Calculated properties

Calculations on the (01-12) surface of CsTe2O6 (space group R-3m) with r2SCAN yield a surface energy of 0.7 J/m2. Calculations on the (311) surface of Ti16Ru15Te (space group Fm-3m) with r2SCAN yield a surface energy of 2.5 J/m2. With r2SCAN, we obtain for Zr$_6$AgAu$_2$(001) surface (space group Fmmm) a surface energy of 1.5 J/m2. Calculations on the (001) surface of Sc2ZrGe3 (space group Cmcm) with r2SCAN yield a surface energy of 1.2 J/m2. With r2SCAN+rVV10, we obtain for Sr$_2$PtO$_3$(121) surface (space group Imm2) (remark: may be polar) a surface energy of 1.2 J/m2. With r2SCAN+rVV10, we obtain for KTaTe$_2$(0001) surface (space group P6$_3$/mmc) (remark: may be polar) a surface energy of 0.8 J/m2. Calculations on Pd$_4$Sb(121) surface (space group I4/m) with r2SCAN yield a surface energy of 1.1 J/m2. With r2SCAN, we obtain for ScZrC(100) surface (space group F$\bar{4}$3m) a surface energy of 1.4 J/m2. With r2SCAN+rVV10, we obtain for the (110) surface of MgRh3Be (space group Pm-3m) (remark: perhaps lowered by a distortion) a surface energy of 1.4 J/m2. Calculations on the (21-30) surface of YPt2B (space group P6222) with r2SCAN yield a surface energy of 1.8 J/m2. Calculations on FeB-type YPt(101) surface with r2SCAN yield a surface energy of 1.3 J/m2. With r2SCAN, we obtain for the (100) surface of TmAG (Tm$_3$Al$_5$O$_{12}$) a surface energy of 2.0 J/m2. Calculations on Ba$_2$Mg$_2$Pd$_3$Ag$_{12}$(0001) surface (space group R$\bar{3}$m) with r2SCAN yield a surface energy of 0.9 J/m2. With r2SCAN, we obtain for Cd$_4$Te$_3$Se(102) surface (space group I$\bar{4}$2m) a surface energy of 0.3 J/m2. With r2SCAN, we obtain for HfGe(001) surface (space group I4$_1$/amd) a surface energy of 1.1 J/m2. With r2SCAN+rVV10, we obtain for GeNb$_2$Te$_4$(001) surface (space group P2$_1$/c) a surface energy of 0.2 J/m2. Calculations on La$_2$Zr$_4$Al$_3$C$_3$(001) surface (space group C2/m) with r2SCAN yield a surface energy of 1.6 J/m2. With r2SCAN+rVV10, we obtain for LiCa$_2$ICl$_4$(001) surface (space group P$\bar{1}$) a surface energy of 0.1 J/m2. With r2SCAN+rVV10, we obtain for CsGdO$_2$(0001) surface (space group P6$_3$/mmc) (remark: may be polar) a surface energy of 1.8 J/m2. Calculations on the (310) surface of Bi2OF4 (space group C2/c) with r2SCAN+rVV10 yield a surface energy of 0.6 J/m2. Calculations on Sr$_5$Sn$_2$P$_6$(221) surface (space group Pbam) with r2SCAN (remark: may be polar) yield a surface energy of 0.7 J/m2. Calculations on Hf$_3$C$_2$Te$_2$(0001) surface (space group R$\bar{3}$m) with r2SCAN+D4 yield a surface energy of 0.1 J/m2. With r2SCAN, we obtain for HfMoC$_2$(20$\bar{2}$1) surface (space group P6$_3$/mmc) a surface energy of 3.0 J/m2. With r2SCAN, we obtain for Mg$_{13}$InTe$_7$Se$_7$(001) surface (space group P1) a surface energy of 0.5 J/m2.